{"formula": "Na3CuH4", "sg": "I-42m", "xc": "HSE06", "calculated least direct gap [eV]": 3.51, "density [g/cm³]": 2.09}
{"formula": "ordered Ca2Mg0.5Hg0.5As2", "sg": "P2_1, monoclinic", "xc": "r2SCAN", "bulk modulus [GPa]": 47}
{"formula": "SnTiO4(010) surface", "sg": "Pbca, orthorhombic", "xc": "r2SCAN", "surface energy [J/m²]": 1.18}
{"formula": "BiAsSe2(11-23) surface", "sg": "R-3m, rhombohedral", "xc": "PBEsol", "work function [eV]": 4.51}
{"formula": "CrMgLuO4", "sg": "Imma, orthorhombic", "xc": "HSE06", "calculated band gap [eV]": 4.43}
{"formula": "AgKTe", "sg": "P6_3/mmc, hexagonal", "xc": "r²SCAN+rVV10", "volume [Å³ per atom]": 30.7}
{"formula": "Pb2Lu2O5", "sg": "P-4m2", "xc": "an independent-particle absorption spectrum (r²SCAN, shifted to HSE06's gap)", "calculated height of the onset of absorption above the band gap [eV]": 0.50, "birefringence at 589 nm": 0.005, "refractive index at 589 nm": 2.28}
{"formula": "Al2BeSiN4", "sg": "I-4, tetragonal", "xc": "DD-RSH-CAM", "calculated excess of the least direct gap over the band gap by DD-RSH-CAM [eV]": 0.00}